DFT results

At the DFT (r2SCAN) level, an O atom (bonded to 1 In, 1 Ga and 1 Zn at 1.81 to 2.08 Å) in non-crystalline InGaZnO4 formed by cooling at 270 kelvin per picosecond (quenched structure 6, no defects) (remark: such values missed their lab check; a learned potential made the glass) shows a ¹⁷O C_Q of 4.95 MHz and an asymmetry ηQ of the quadrupole coupling tensor of 0.15.

At the LAK on r²SCAN geometries level, an O atom (bonded to 2 In and 2 Zn; 2.43 Å from the defect) at interstitial H (charge -1; as H on metal; nearest metals Zn at 1.8 Å, In at 1.9 Å, In at 2.8 Å, Zn at 3.1 Å and Ga at 3.3 Å) in amorphous indium gallium zinc oxide with an atomic ratio of In:Ga:Zn = 3:1:2 (remark: such values missed their lab check; a learned potential made the glass; usually not the lowest form at this charge) shows a ¹⁷O C_Q of -2.71 MHz.

According to DFT (r2SCAN), an O atom (bonded to 4 Zn; 3.51 Å from the defect) at interstitial H (charge -1; as H on metal; nearest metals Zn at 1.7 Å, Zn at 1.7 Å, In at 2.8 Å, Ga at 3.0 Å and Zn at 3.4 Å) in amorphous indium gallium zinc oxide with an atomic ratio of In:Ga:Zn = 1:1:4 (remark: such values missed their lab check; a learned potential made the glass; usually not the lowest form at this charge; the sign means little, as η is near 1) has a ¹⁷O C_Q of 1.22 MHz and an asymmetry ηQ of the quadrupole coupling tensor of 0.99.

At the HSE06 on r²SCAN geometries level, an O atom (bonded to 1 In, 1 Ga and 2 Zn at 1.86 to 2.19 Å) in amorphous indium gallium zinc oxide with an atomic ratio of In:Ga:Zn = 1:3:6 (quenched structure 4, no defects) (remark: such values missed their lab check; a learned potential made the glass) shows a ¹⁷O C_Q of 3.73 MHz.

According to HSE06 on r²SCAN geometries, an O atom (bonded to 3 Ga; 3.22 Å from the defect) at an O vacancy (charge +2; the missing O was bonded to 2 In and 1 Ga; nearest metals In at 2.1 Å, In at 2.7 Å, Ga at 3.0 Å, Ga at 3.1 Å and Ga at 3.2 Å) in amorphous In-Ga mixed oxide with a molar In-to-Ga ratio of 1:1 (remark: such values missed their lab check; a learned potential made the glass; includes a lasting rearrangement of the glass) has a ¹⁷O C_Q of 6.47 MHz.

At the DFT (r2SCAN) level, an O atom (bonded to 1 In, 1 Ga and 1 Zn; 2.65 Å from the defect) at interstitial H (charge -1; as H on metal; nearest metals In at 1.9 Å, In at 2.0 Å, In at 2.2 Å, Zn at 2.9 Å and Ga at 3.2 Å) in amorphous In-Ga-Zn oxide (In:Ga:Zn = 2:2:1) (remark: such values missed their lab check; a learned potential made the glass; usually not the lowest form at this charge) shows a ¹⁷O C_Q of 5.94 MHz and an asymmetry ηQ of the quadrupole coupling tensor of 0.70.

At the HSE06 on r²SCAN geometries level, an O atom (bonded to 2 In and 2 Zn; 2.82 Å from the defect) at interstitial H (charge -1; as a hydroxyl; nearest metals Ga at 2.4 Å, Zn at 2.5 Å, Zn at 2.5 Å, In at 2.5 Å and Zn at 2.6 Å) in amorphous indium gallium zinc oxide with an atomic ratio of In:Ga:Zn = 2:1:3 (remark: such values missed their lab check; a learned potential made the glass; it may ionize in a larger cell; metals trap two of the electrons, and in HSE06 such forms are almost never as stable as charge +1; includes a lasting rearrangement of the glass) shows a ¹⁷O C_Q of 2.88 MHz.

At the HSE06 on r²SCAN geometries level, an O atom (bonded to 2 In, 1 Ga and 1 Zn; 3.75 Å from the defect) at interstitial H (charge -1; as H on metal; nearest metals In at 1.8 Å, Zn at 1.8 Å, Ga at 2.8 Å, In at 2.9 Å and Zn at 3.0 Å) in amorphous In-Ga-Zn oxide (In:Ga:Zn = 4:2:3) (remark: such values missed their lab check; a learned potential made the glass; usually not the lowest form at this charge) shows a ¹⁷O C_Q of 2.42 MHz.

At the LAK on r²SCAN geometries level, an O atom (bonded to 4 In; 3.44 Å from the defect) at an O vacancy (charge +2; the missing O was bonded to 3 In; nearest metals In at 2.3 Å, In at 2.5 Å, In at 2.6 Å, In at 2.6 Å and Ga at 3.5 Å) in amorphous In-Ga oxide (In:Ga = 3:1) (remark: such values missed their lab check; a learned potential made the glass) shows a ¹⁷O C_Q of 1.91 MHz.

At the LAK on r²SCAN geometries level, an O atom (bonded to 3 Ga; 3.11 Å from the defect) at an O vacancy (charge 0; the missing O was bonded to 3 Ga; nearest metals Ga at 1.4 Å, Ga at 1.5 Å, Ga at 2.3 Å, Ga at 3.2 Å and Ga at 3.6 Å) in amorphous Ga2O3 (remark: such values missed their lab check; a learned potential made the glass) shows a ¹⁷O C_Q of 5.23 MHz.

At the r²SCAN with semicore states level, an O atom (bonded to 2 In and 2 Ga at 1.94 to 2.22 Å) in amorphous In-Ga mixed oxide with a molar In-to-Ga ratio of 2:1 (quenched structure 1, no defects) (remark: such values missed their lab check; a learned potential made the glass) shows a ¹⁷O C_Q of -2.20 MHz.

According to LAK on r²SCAN geometries, an O atom (bonded to 5 In; to 4 In without the defect; 3.86 Å from the defect) at interstitial H (charge +1; as a hydroxyl; nearest metals Ga at 2.4 Å, In at 2.6 Å, In at 2.9 Å, In at 3.1 Å and In at 3.3 Å) in amorphous indium gallium zinc oxide with an atomic ratio of In:Ga:Zn = 10:1:1 (remark: such values missed their lab check; a learned potential made the glass; includes a lasting rearrangement of the glass; the sign means little, as η is near 1) has a ¹⁷O C_Q of 1.37 MHz.

According to DFT (r2SCAN), an O atom (bonded to 2 In and 2 Zn; 3.73 Å from the defect) at interstitial H (charge +1; as a hydroxyl; nearest metals Zn at 2.4 Å, Zn at 2.4 Å, In at 2.5 Å, Zn at 2.8 Å and In at 2.9 Å) in amorphous indium gallium zinc oxide with an atomic ratio of In:Ga:Zn = 5:1:6 (remark: such values missed their lab check; a learned potential made the glass) has a ¹⁷O C_Q of 3.07 MHz and an asymmetry ηQ of the quadrupole coupling tensor of 0.59.

At the HSE06 on r²SCAN geometries level, an O atom (bonded to 2 Ga and 1 Zn; 2.53 Å from the defect) at interstitial H (charge -1; as H on metal; nearest metals In at 1.8 Å, Ga at 2.2 Å, Ga at 2.7 Å, Zn at 3.1 Å and In at 3.1 Å) in amorphous indium gallium zinc oxide with an atomic ratio of In:Ga:Zn = 1:2:1 (remark: such values missed their lab check; a learned potential made the glass; usually not the lowest form at this charge) shows a ¹⁷O C_Q of 5.90 MHz.

At the DFT (r2SCAN) level, an O atom (bonded to 3 In at 2.02 to 2.16 Å) in amorphous In-Zn mixed oxide with a molar In-to-Zn ratio of 1:1 (quenched structure 1, no defects) (remark: such values missed their lab check; a learned potential made the glass) shows a ¹⁷O C_Q of 5.30 MHz and an asymmetry ηQ of the quadrupole coupling tensor of 0.63.

According to LAK on r²SCAN geometries, an O atom (bonded to 1 In and 3 Zn; 2.64 Å from the defect) (the lower in coupling of 2 such) at an O vacancy holding one H (charge -1; as H on metal; the missing O was bonded to 2 In and 2 Zn; nearest metals Zn at 1.9 Å, Zn at 2.0 Å, In at 2.2 Å, In at 2.4 Å and Zn at 3.3 Å) in amorphous In-Zn mixed oxide with a molar In-to-Zn ratio of 1:2 (remark: such values missed their lab check; a learned potential made the glass; it may ionize in a larger cell; metals trap two of the electrons, and in HSE06 such forms are almost never as stable as charge +1) has a ¹⁷O C_Q of 2.33 MHz.

At the HSE06 on r²SCAN geometries level, an O atom (bonded to 2 In and 2 Zn at 2.08 to 2.22 Å) in amorphous In-Ga-Zn oxide (In:Ga:Zn = 2:1:1) (defect-free, quenched sample 2) (remark: such values missed their lab check; a learned potential made the glass) shows a ¹⁷O C_Q of 2.21 MHz.

At the LAK on r²SCAN geometries level, an O atom (bonded to 3 Ga; 1.85 Å from the defect) at an O vacancy (charge +2; the missing O was bonded to 3 Ga; nearest metals Ga at 2.0 Å, Ga at 2.1 Å, Ga at 2.2 Å, Ga at 2.9 Å and Ga at 3.5 Å) in amorphous indium gallium zinc oxide with an atomic ratio of In:Ga:Zn = 1:4:1 (remark: such values missed their lab check; a learned potential made the glass; includes a lasting rearrangement of the glass) shows a ¹⁷O C_Q of 5.35 MHz.

At the HSE06 on r²SCAN geometries level, an O atom (bonded to 3 In and 1 Ga; 3.73 Å from the defect) at an O vacancy holding one H (charge -1; as H on metal; the missing O was bonded to 2 In and 2 Zn; nearest metals Ga at 1.6 Å, In at 1.6 Å, Zn at 2.1 Å, Ga at 3.2 Å and Zn at 3.4 Å) in amorphous indium gallium zinc oxide with an atomic ratio of In:Ga:Zn = 3:1:1 (remark: such values missed their lab check; a learned potential made the glass; it may ionize in a larger cell; metals trap two of the electrons, and in HSE06 such forms are almost never as stable as charge +1) shows a ¹⁷O C_Q of 3.57 MHz.

At the HSE06 on r²SCAN geometries level, an O atom (bonded to 2 In and 2 Zn; 3.91 Å from the defect) at interstitial H (charge +1; as a hydroxyl; nearest metals Zn at 2.4 Å, Zn at 2.5 Å, Zn at 2.6 Å, In at 2.7 Å and Zn at 2.8 Å) in amorphous In-Zn mixed oxide with a molar In-to-Zn ratio of 1:3 (remark: such values missed their lab check; a learned potential made the glass; includes a lasting rearrangement of the glass) shows a ¹⁷O C_Q of -2.09 MHz.

At the HSE06 on r²SCAN geometries level, an O atom (bonded to 1 In and 2 Ga; 3.65 Å from the defect) at interstitial H (charge +1; as a hydroxyl; nearest metals Ga at 2.5 Å, Zn at 2.7 Å, In at 2.8 Å, Ga at 3.4 Å and Ga at 3.4 Å) in amorphous indium gallium zinc oxide with an atomic ratio of In:Ga:Zn = 1:3:2 (remark: such values missed their lab check; a learned potential made the glass) shows a ¹⁷O C_Q of 6.25 MHz.

According to DFT (r2SCAN), an O atom (bonded to 3 In at 2.09 to 2.23 Å) in amorphous In-Ga-Zn oxide (In:Ga:Zn = 2:1:2) (defect-free, quenched sample 1) (remark: such values missed their lab check; a learned potential made the glass) has a ¹⁷O C_Q of 5.18 MHz and an asymmetry ηQ of the quadrupole coupling tensor of 0.74.

At the DFT (r2SCAN) level, an O atom (bonded to 1 In and 2 Ga; 3.16 Å from the defect) at an O vacancy (charge 0; the missing O was bonded to 2 In and 2 Ga; nearest metals In at 2.0 Å, In at 2.0 Å, Ga at 2.1 Å, Ga at 2.5 Å and Ga at 3.1 Å) in amorphous In-Ga mixed oxide with a molar In-to-Ga ratio of 1:5 (remark: such values missed their lab check; a learned potential made the glass) shows a ¹⁷O C_Q of 5.79 MHz and an asymmetry ηQ of the quadrupole coupling tensor of 0.55.